{"formula": "Zr₂Ti₃Si₄", "sg": "P2₁/c", "case": "Ge dopant on a Si site (next to 1 Si, 5 Ti and 3 Zr), substitution level 1/16", "xc": "DFT (r2SCAN)", "substitutional energy [eV]": 0.23}
{"formula": "Rb₂AuBi", "sg": "Cmcm", "case": "Mn dopant on an Au site, substitution level 1/8", "xc": "r2SCAN+rVV10", "substitutional energy [eV]": 1.07}
{"formula": "CuPbF₆", "sg": "P-1", "case": "Ga dopant on a Cu site, substitution level 1/4", "xc": "PET-OMat-S (machine-learned potential)", "substitutional energy [eV]": -4.45}
{"formula": "Sc₂ZnAl₃", "sg": "R-3m", "case": "Nb dopant on a Sc site, substitution level 1/8", "xc": "r2SCAN+SOC", "remark": "doubtful: it includes the strain energy of another functional's geometry", "substitutional energy [eV]": 0.58}
{"formula": "CsAuH₃", "sg": "I4/mmm", "case": "Rb dopant on a Cs site, substitution level 1/6", "xc": "DFT (r2SCAN)", "substitutional energy [eV]": 0.13}
{"formula": "B2 NiAl", "sg": "Pm-3m", "case": "Sc dopant on a Ni site, substitution level 1/16", "xc": "optB86b-vdW", "remark": "doubtful: it includes the strain energy of another functional's geometry", "substitutional energy [eV]": 2.26}
{"formula": "Cd₃HgS₂Te₂", "sg": "R3m", "case": "Bi dopant on a Te site (next to 1 Cd and 3 Hg), substitution level 1/8", "xc": "r2SCAN+D3(BJ)", "remark": "doubtful: it includes the strain energy of another functional's geometry", "substitutional energy [eV]": 1.27}
{"formula": "B₈N₃P₄As", "sg": "Pmm2", "case": "Ge dopant on a B site (site 1 of 6), substitution level 1/32", "xc": "SCAN+rVV10", "remark": "doubtful: it includes the strain energy of another functional's geometry", "substitutional energy [eV]": 2.90}
{"formula": "RuCu₃Zn₄", "sg": "P4/mmm", "case": "Ag dopant on a Zn site, substitution level 1/16", "xc": "PET-OMat-S (machine-learned potential)", "substitutional energy [eV]": 0.68}
{"formula": "orthorhombic MgSiN₂", "case": "Ca dopant on a Mg site, substitution level 1/8", "xc": "DFT (PBEsol)", "substitutional energy [eV]": 0.16}
{"formula": "Y4ZnSe3", "sg": "I4/mmm", "case": "Cl substituting for Se (site 1 of 2), 1 in 12", "xc": "r2SCAN+D3(BJ)", "substitutional energy [eV]": 0.67}
{"formula": "YCd₂BiO₆", "sg": "R3", "case": "W dopant on a Bi site, substitution level 1/4", "xc": "MS1", "remark": "doubtful: it includes the strain energy of another functional's geometry", "substitutional energy [eV]": -4.42}
{"formula": "C15 NbCr2", "sg": "Fd-3m", "case": "Ag substituting for Nb, 1 in 8", "xc": "rev-vdW-DF2", "remark": "doubtful: it includes the strain energy of another functional's geometry", "substitutional energy [eV]": 1.44}
{"formula": "Ti₅O₉", "sg": "P-1", "case": "In dopant on a Ti site (site 1 of 6), substitution level 1/10", "xc": "r2SCAN+rVV10", "remark": "doubtful: it includes the strain energy of another functional's geometry", "substitutional energy [eV]": 3.92}
{"formula": "HfRuGe", "sg": "Cc", "case": "As dopant on a Ge site (next to 3 Hf and 6 Ru), substitution level 1/12", "xc": "DFT (r2SCAN)", "substitutional energy [eV]": -0.13}
{"formula": "Hf₅N₄", "sg": "R-3m", "case": "O dopant on a N site (site 2 of 2), substitution level 1/16", "xc": "MACE-MPA-0 (machine-learned potential)", "substitutional energy [eV]": -1.19}
{"formula": "HfCo₈", "sg": "I4/mmm", "case": "Ni dopant on a Co site (next to 10 Co and 2 Hf), substitution level 1/24", "xc": "DFT (PBEsol)", "substitutional energy [eV]": -0.07}
{"formula": "Ti4Co7Ge3Si3", "sg": "R3m", "case": "Ni substituting for Co (12-fold site), 1 in 14", "xc": "DFT (r2SCAN)", "substitutional energy [eV]": -0.04}
{"formula": "HfTi₃C₂Se₂", "sg": "P3m1", "case": "N dopant on a C site (next to 3 Hf and 3 Ti), substitution level 1/8", "xc": "DFT (r2SCAN)", "remark": "doubtful", "substitutional energy [eV]": -1.26}
{"formula": "Sc₃Ni₄Ge₄", "sg": "Immm", "case": "Si dopant on a Ge site (9-fold site), substitution level 1/12", "xc": "DFT-LDA", "remark": "doubtful: it includes the strain energy of another functional's geometry", "substitutional energy [eV]": -0.07}
{"formula": "CaPtSb", "sg": "Pnma", "case": "Si substituting for Sb, 1 in 8", "xc": "vdW-DF", "remark": "doubtful: it includes the strain energy of another functional's geometry", "substitutional energy [eV]": -0.32}
{"formula": "MgSn₂", "sg": "R32", "case": "Mn dopant on a Mg site, substitution level 1/8", "xc": "MACE-MPA-0 (machine-learned potential)", "substitutional energy [eV]": 0.85}
{"formula": "YbFe₂Ge₂", "sg": "I4/mmm", "case": "Zn dopant on a Ge site, substitution level 1/10", "xc": "DFT (PBEsol)", "substitutional energy [eV]": 1.21}
{"formula": "MgZnGa", "sg": "P-6m2", "case": "Ag substituting for Zn, 1 in 12", "xc": "r2SCAN+D3(BJ)", "remark": "doubtful: the cell's symmetry or starting geometry may have kept it from a lower structure", "substitutional energy [eV]": -0.20}